DFT results

r²SCAN molecular dynamics predicts that the N knock-on in boron nitride (hexagonal BN structure, bonded to 3 B, 192-atom cell at 0 K, at r2SCAN+rVV10's lattice, kicked about 3° off [0001], 88° from pointing at a bonded neighbour, on a line that passes 0.2 Å from the B atom 3.2 Å ahead, one trajectory after a recoil of 32.6 eV) has a distance of the struck atom from its site (at 2.65 fs) of 0.56 Å, a distance of the struck atom from its site (at 3.72 fs) of 0.78 Å, a distance of the struck atom from its site (at 5.36 fs) of 1.10 Å, a distance of the struck atom from its site (at 7.66 fs) of 1.51 Å, a distance of the struck atom from its site (at 11.57 fs) of 2.11 Å and a distance of the struck atom from its site (at 17.4 fs) of 2.38 Å.
r²SCAN molecular dynamics predicts that the Sb knock-on in antimony telluride (tetradymite-type (R-3m), 6-fold Te coordination of the PKA, 140 atoms, 0 K, r2SCAN+rVV10 lattice constants, PKA direction [-0.38 -0.62 1 0.15] in four-index hexagonal notation, 31° from the nearest PKA→neighbour bond vector, passing 1.5 Å from the Te atom 2.6 Å along its path, one run with E_PKA = 7.57 eV) has a distance of the struck atom from its site (at 8.04 fs) of 0.28 Å, a distance of the struck atom from its site (at 11.33 fs) of 0.39 Å, a distance of the struck atom from its site (at 18.08 fs) of 0.61 Å, a distance of the struck atom from its site (at 25.28 fs) of 0.83 Å, a distance of the struck atom from its site (at 38.17 fs) of 1.15 Å and a distance of the struck atom from its site (at 55.1 fs) of 1.42 Å.
r²SCAN molecular dynamics gives the O knock-on in IGZO (Ga/Zn-ordered layered cell with b shortest and c longest, coordinated by 2 Ga and 2 Zn, 182-atom cell, 0 K, kick direction [1 -0.3 -0.75], 42° off the closest bond direction, missing the O atom 2.6 Å downrange by 0.3 Å, one MD trajectory at 24.8 eV recoil energy) (remark: may be off, as a trajectory didn't conserve energy well) a distance of the struck atom from its site (at 311.69 fs) of 0.23 Å and a distance of the struck atom from its site (at 469.18 fs) of 0.22 Å.
r²SCAN molecular dynamics gives the Si knock-on in hexagonal silicon carbide (P63mc, no. 186) (4H polytype, PKA on one of the polytype's inequivalent sites, bonded to 4 C, 192-atom supercell at 0 K, recoil about 3° from [11-20] and 37° from a bond to a neighbour, impact parameter 0.2 Å with the Si atom 3.1 Å ahead, single trajectory at 56.3 eV recoil energy) a distance of the struck atom from its site (at 415.22 fs) of 2.25 Å and a distance of the struck atom from its site (at 618.98 fs) of 0.11 Å.